DFT results

* tetragonal Y10Pt5Bi (I422): r2SCAN formation energy -1.05 eV/atom
* CaCu2O4 (Fmmm): r2SCAN formation energy -1.42 eV/atom
* rhombohedral Ti6TaC7 (R-3): r2SCAN formation energy -0.98 eV/atom
* orthorhombic CuVO3 (Pna2_1): r2SCAN+U formation energy -1.71 eV/atom
* trigonal Ti4Mo2Tc3 (P-3m1): r2SCAN formation energy -0.44 eV/atom
* tetragonal RbKHf4Sb4ON (P4/mmm): r2SCAN formation energy -1.20 eV/atom
* hexagonal Na2Si4O9 (P6_3/m): r2SCAN+rVV10 formation energy -2.83 eV/atom
* PoO2 (Fm-3m): r2SCAN formation energy -1.02 eV/atom; vs experiment: formation enthalpy -60 kcal/mol (298 K)
* orthorhombic BaSrWO5 (Pnma): r2SCAN formation energy -2.95 eV/atom
* Ti25WO53 (C2): r2SCAN+U formation energy -3.21 eV/atom
* monoclinic ScHfO3F (P2_1/c): r2SCAN formation energy -3.94 eV/atom
* tetragonal Ti3NbN4 (I4/mmm): r2SCAN formation energy -1.75 eV/atom
* ReAl2 (I4/mmm): r2SCAN formation energy -0.29 eV/atom
* monoclinic In8Ga24BiP31 (Cm): r2SCANh formation energy -0.43 eV/atom
* CaCu2GeS4 (I-42m): r2SCANh formation energy -0.91 eV/atom
* rhombohedral Sr6Mg2As2Te5 (R-3m): r2SCAN+rVV10 formation energy -1.73 eV/atom